Within r2SCAN, UZr2C3 (P-3m1) is found to have a V/N of 14 Å³/atom.
Within r2SCAN+rVV10, a (0001) slab of B₂MoS₄ (P6̄, no. 174) is found to have a surface energy σ of 0.1 J m⁻².
Within r2SCAN, LuNb₃O₆ (P6₃22, no. 182) is found to have a crystal density of 7.32 g/cm^3, a formation energy ΔEcp relative to the most competing phases of -25 meV/atom and a cohesion energy of 7.03 eV per atom.
Within HSE06, GaNaO₃Sr (Pna2₁, no. 33) is found to have a calculated Eg (direct) of 4.63 eV and a calculated band gap including spin-orbit coupling of 4.62 eV.
Within HSE06, BeTe (P4₂/mnm, no. 136) is found to have a net magnetization of 0.0 μ_B/atom.
Within HSE06, MoNb₂O₁₄S₂ (R3̄, no. 148) is found to have a calculated Eg of 2.8 eV.
Within r2SCAN, HfRe (Pm3̄m, no. 221) is found to have an E_f of -0.3 eV per atom.
As₃Pd (Im3̄, no. 204) was studied in PBEsol, where its crystal density equals 6.84 g/cm^3, its formation energy ΔEcp relative to the most competing phases equals 46 meV/atom and its density of states at the Fermi level equals 0.56 per eV per atom.